{"formula": "bare Ru(0001) versus amorphous SiO2 with 4.1 OH per nm²", "case": "initial uptake of (1-ethyl-1,4-cyclohexadiene)(ethylbenzene)ruthenium after the inhibitor 3-hexyne (100 Pa; a full layer wherever it stays), precursor at 10 Pa", "xc": "transition-state theory on rev-vdW-DF2//r2SCAN+rVV10 (no better than guessing on published processes)", "remark": "this method missed its lab check on sticking probabilities; first steps on ideal surfaces, not a film's selectivity; one patch of a glass that a learned potential made; the limits are for a further step that takes 1 s or no time; the reference surface relaxed to a lower form; the slab has a lower form; this approach missed its lab check on selectivity; uptake on Ru(0001) is rough; uptake on SiO2 is rough", "lower limit of log10 of the uptake rate on Ru(0001) over that on SiO2 (150 °C)": -93.5, "lower limit of log10 of the uptake rate on Ru(0001) over that on SiO2 (250 °C)": -75.4, "lower limit of log10 of the uptake rate on Ru(0001) over that on SiO2 (350 °C)": -62.9, "upper limit of log10 of the uptake rate on Ru(0001) over that on SiO2 (150 °C)": -87.4, "upper limit of log10 of the uptake rate on Ru(0001) over that on SiO2 (250 °C)": -67.6, "upper limit of log10 of the uptake rate on Ru(0001) over that on SiO2 (350 °C)": -55.8}